{"formula": "K3Na(SO4)2", "sg": "P-3m1", "xc": "DFT-r2SCAN", "Bader partial charge averaged over K sites [e]": 0.88, "Bader partial charge averaged over Na sites [e]": 0.91, "Bader partial charge averaged over S sites [e]": 4.06, "Bader partial charge averaged over O sites [e]": -1.46}
{"formula": "Fe5Si3", "sg": "Im-3m", "xc": "DFT-r2SCAN", "Bader partial charge averaged over Fe sites [e]": -0.22, "Bader partial charge averaged over Si sites [e]": 0.36}
{"formula": "Rb3TlS3", "sg": "C2/m", "xc": "r2SCAN+rVV10", "Bader partial charge averaged over Rb sites [e]": 0.81, "Bader partial charge averaged over Tl sites [e]": 0.84, "Bader partial charge averaged over S sites [e]": -1.09}
{"formula": "Mg3NiSi3", "sg": "C2/m", "xc": "DFT-r2SCAN", "Bader partial charge averaged over Mg sites [e]": 1.61, "Bader partial charge averaged over Ni sites [e]": -1.06, "Bader partial charge averaged over Si sites [e]": -1.25}
{"formula": "C8H8F6N2O4S2", "sg": "Cc", "xc": "r2SCAN+rVV10", "Bader partial charge averaged over C sites [e]": 0.72, "Bader partial charge averaged over H sites [e]": 0.12, "Bader partial charge averaged over O sites [e]": -1.37, "Bader partial charge averaged over N sites [e]": -1.32, "Bader partial charge averaged over S sites [e]": 2.71, "Bader partial charge averaged over F sites [e]": -0.67}
{"formula": "Hf2PdCu3Al2", "sg": "P3m1", "xc": "DFT-r2SCAN", "Bader partial charge averaged over Hf sites [e]": 1.65, "Bader partial charge averaged over Pd sites [e]": -1.99, "Bader partial charge averaged over Cu sites [e]": -1.33, "Bader partial charge averaged over Al sites [e]": 1.35}
{"formula": "Ge2BrCl3", "sg": "C2/m", "xc": "r2SCAN+rVV10", "Bader partial charge averaged over Ge sites [e]": 1.13, "Bader partial charge averaged over Br sites [e]": -0.49, "Bader partial charge averaged over Cl sites [e]": -0.59}
{"formula": "TiNbAu6", "sg": "C2/m", "xc": "DFT-r2SCAN", "Bader partial charge averaged over Ti sites [e]": 1.58, "Bader partial charge averaged over Nb sites [e]": 1.54, "Bader partial charge averaged over Au sites [e]": -0.52}
{"formula": "CsNbV2O8", "sg": "P21/m", "xc": "DFT-r2SCAN", "Bader partial charge averaged over Cs sites [e]": 0.92, "Bader partial charge averaged over Nb sites [e]": 2.96, "Bader partial charge averaged over V sites [e]": 2.28, "Bader partial charge averaged over O sites [e]": -1.05}
{"formula": "AgAu4Al", "sg": "Cmmm", "xc": "DFT-r2SCAN", "Bader partial charge averaged over Ag sites [e]": 0.25, "Bader partial charge averaged over Au sites [e]": -0.58, "Bader partial charge averaged over Al sites [e]": 2.08}
{"formula": "Ba2Au3Sn5", "sg": "C2/c", "xc": "DFT-r2SCAN", "Bader partial charge averaged over Ba sites [e]": 1.31, "Bader partial charge averaged over Au sites [e]": -1.01, "Bader partial charge averaged over Sn sites [e]": 0.08}
{"formula": "Cr3Si-type Ta3Pt", "xc": "DFT-r2SCAN", "Bader partial charge averaged over Ta sites [e]": 0.72, "Bader partial charge averaged over Pt sites [e]": -2.17}
{"formula": "CoNbTe5", "sg": "Cmcm", "xc": "r2SCAN+rVV10", "Bader partial charge averaged over Co sites [e]": 0.10, "Bader partial charge averaged over Nb sites [e]": 1.24, "Bader partial charge averaged over Te sites [e]": -0.27}
{"formula": "Lu5Tl3", "sg": "P63/mcm", "xc": "DFT-r2SCAN", "Bader partial charge averaged over Lu sites [e]": 1.30, "Bader partial charge averaged over Tl sites [e]": -2.16}
{"formula": "CoC2O4·4H2O", "sg": "P-1", "xc": "r2SCAN+U+rVV10", "Bader partial charge averaged over Co sites [e]": 1.47, "Bader partial charge averaged over H sites [e]": 0.63, "Bader partial charge averaged over C sites [e]": 1.76, "Bader partial charge averaged over O sites [e]": -1.26}
{"formula": "FePt2", "sg": "I4/mmm", "xc": "DFT-r2SCAN", "Bader partial charge averaged over Fe sites [e]": 0.86, "Bader partial charge averaged over Pt sites [e]": -0.43}
{"formula": "Sc8As3P3S", "sg": "R-3m", "xc": "DFT-r2SCAN", "Bader partial charge averaged over Sc sites [e]": 1.57, "Bader partial charge averaged over As sites [e]": -1.78, "Bader partial charge averaged over P sites [e]": -1.90, "Bader partial charge averaged over S sites [e]": -1.51}
{"formula": "Y10RuAl3", "sg": "P63/mmc", "xc": "DFT-r2SCAN", "Bader partial charge averaged over Y sites [e]": 0.98, "Bader partial charge averaged over Ru sites [e]": -3.12, "Bader partial charge averaged over Al sites [e]": -1.94}
{"formula": "Ag2SbSe2S", "sg": "Cmc21", "xc": "r2SCAN+rVV10", "Bader partial charge averaged over Ag sites [e]": 0.38, "Bader partial charge averaged over Sb sites [e]": 1.07, "Bader partial charge averaged over Se sites [e]": -0.54, "Bader partial charge averaged over S sites [e]": -0.74}
{"formula": "MnCoRhAl", "sg": "F-43m", "xc": "DFT-r2SCAN", "Bader partial charge averaged over Mn sites [e]": 0.70, "Bader partial charge averaged over Co sites [e]": -0.62, "Bader partial charge averaged over Rh sites [e]": -1.92, "Bader partial charge averaged over Al sites [e]": 1.84}
{"formula": "C16H23N3O5", "sg": "P1", "xc": "r2SCAN+rVV10", "Bader partial charge averaged over C sites [e]": 0.41, "Bader partial charge averaged over H sites [e]": 0.11, "Bader partial charge averaged over O sites [e]": -1.20, "Bader partial charge averaged over N sites [e]": -1.00}
{"formula": "C8H5F2N3S", "sg": "P21/c", "xc": "r2SCAN+rVV10", "Bader partial charge averaged over C sites [e]": 0.33, "Bader partial charge averaged over H sites [e]": 0.25, "Bader partial charge averaged over N sites [e]": -0.94, "Bader partial charge averaged over S sites [e]": 0.28, "Bader partial charge averaged over F sites [e]": -0.69}
{"formula": "Ce2Sm2C2I2Br3", "sg": "C2/m", "xc": "r2SCAN+rVV10", "Bader partial charge averaged over Ce sites [e]": 1.60, "Bader partial charge averaged over Sm sites [e]": 1.64, "Bader partial charge averaged over C sites [e]": -1.39, "Bader partial charge averaged over I sites [e]": -0.73, "Bader partial charge averaged over Br sites [e]": -0.75}
{"formula": "Ni2SnTe", "sg": "P-6m2", "xc": "DFT-r2SCAN", "Bader partial charge averaged over Ni sites [e]": -0.17, "Bader partial charge averaged over Sn sites [e]": 0.53, "Bader partial charge averaged over Te sites [e]": -0.18}